Computed values

## Y₂IrPdC (P4/mmm), 193Ir Mössbauer effect
DFT-r2SCAN results
ΔE_Q(Ir): -11.68 mm/s
Ir-site V_zz: -75.7 ×10²¹ V/m²
EFG asymmetry parameter η at the Ir site: 0.00

## CsRuS₂ (C2/m)
r2SCAN+rVV10 shifted to the HSE06 gap results
direct contribution to the absorption coefficient at 589 nm: 15 per μm

## Cs₂Mn₃PuF₁₂ (C2/m)
r2SCAN+U results
5f orbital population per Pu atom (occupied states): 4.9

## Ni₃Ir (Pnma)
r2SCAN + spin-orbit coupling results
magnetocrystalline anisotropy coefficient: 5.46 MJ/m³
magnetic anisotropy energy (MAE): 0.53 meV per magnetic atom
μ₀H_a: 20 T
magnetic hardness parameter κ: 3.89
upper bound on (BH)_max: 90 kJ/m³

## Li₂GdIO₆ (R-3)
r2SCAN + spin-orbit coupling results
magnetocrystalline anisotropy coefficient: -0.10 MJ/m³
magnetic anisotropy energy (MAE): -0.074 meV per magnetic atom

## Ba₆Sn₂P (P2₁/c)
DFT-r2SCAN results
3p orbital population per P atom (occupied states): 5.0
band center ε_3p − E_VBM of occupied P states: -1.62 eV

## Pt₂AuIn₂ (P4/mbm), 197Au Mössbauer effect
DFT-r2SCAN results
ΔE_Q(Au): 2.41 mm/s
Au-site V_zz: 22.8 ×10²¹ V/m²
EFG asymmetry parameter η at the Au site: 0.00

## Cu₂Au₂Bi (P4/mbm)
DFT-r2SCAN results
magnitude of e²qQ/h at the Au site: 179 MHz
highest Au NQR frequency: 89.3 MHz

## InSiTe₃ (C2/m)
r2SCAN+rVV10 results
square root of the per-axis mean-square displacement (MSD) of In at 0 K: 0.045 Å
square root of the per-axis mean-square displacement (MSD) of Si at 0 K: 0.051 Å
square root of the per-axis mean-square displacement (MSD) of Te at 0 K: 0.042 Å

## double perovskite Ba₂InNbO₆, Nb on the In site (Nb_In), in the growth regime where the defect forms most readily
r2SCAN with HSE06 band edges results
remark: further charges may be stable
ΔE_f(q = +2) with the Fermi energy at the VBM: -6.80 eV
ΔE_f(q = +1) with the Fermi energy at the VBM: -2.69 eV
ΔE_f(q = 0) with the Fermi energy at the VBM: 1.46 eV
ΔE_f(q = -1) with the Fermi energy at the VBM: 5.63 eV

## WRh₃Ir₂ (Pmmn), 193Ir Mössbauer effect
DFT-r2SCAN results
ΔE_Q(Ir): 1.54 mm/s
Ir-site V_zz: 9.87 ×10²¹ V/m²
EFG asymmetry parameter η at the Ir site: 0.22

## NaBa₄Sb₃O₁₂ (Im-3m), Mn dopant on a Sb site (Mn_Sb), in the growth regime where the defect forms most readily
r2SCAN with HSE06 band edges results
ΔE_f(q = +2) with the Fermi energy at the VBM: -0.06 eV
ΔE_f(q = +1) with the Fermi energy at the VBM: 0.34 eV
ΔE_f(q = 0) with the Fermi energy at the VBM: 1.49 eV
ΔE_f(q = -1) with the Fermi energy at the VBM: 3.24 eV

## Ba2MgSi2O7 (P-421m), Mg on Ba's site, in the growth that favours it most
r2SCAN with HSE06 band edges results
ΔE_f(q = +1) with the Fermi energy at the VBM: 0.52 eV
ΔE_f(q = 0) with the Fermi energy at the VBM: 1.82 eV

## Li3Mg2ReO6 (C2/m)
r2SCAN shifted to the HSE06 gap results
direct contribution to the absorption coefficient at 589 nm: 15 per μm

## Sr₃Mn₂RhO₉ (P-3m1)
DFT-r2SCAN results
Weiss constant θ: 120 K

## VNi₆Ir (Amm2), 193Ir Mössbauer effect
DFT-r2SCAN results
ΔE_Q(Ir): -1.24 mm/s
Ir-site V_zz: -7.54 ×10²¹ V/m²
EFG asymmetry parameter η at the Ir site: 0.66